Q: What does r2SCAN meta-GGA give for Ca4 Mg1 Nb1 O6 (space group C2/m, #12)?
A: The electronic DOS in a window of about ±0.4 eV centered on the Fermi energy is 0.360 states/eV per atom and the E_mix (ref. Mg5NbO6 and Ca5NbO6, both C2/m) is 16.96 meV per atom.

Task: estimate the optPBE-vdW result for a K3 Nb1 Se2 Te2(110) slab (space group Fmm2, #42) (16.2-Å-thick slab).
Answer: ionization potential (IP) 5.28 eV